Calculated properties

crystal  symmetry  system  functional  remark  result
molybdenite (MoS$_2$)  No. 194  point defect C$_\text{S}$, 2H polytype, at the measured lattice, charge 0, C3v symmetry, local vibrational mode: the 2nd highest of 2  r2SCAN  -  Δω$_{harm}$ (¹²C→¹³C at defect C) -20.1 cm⁻¹
atomic Cl on N-precovered Mo(110) (7.1 N/nm²)  -  1.12 nm² cell  rev-vdW-DF2  the layer rearranges into a higher form than its reference, and a lower one may exist  d(Cl_ads–Mo_surf), shortest 2.47 Å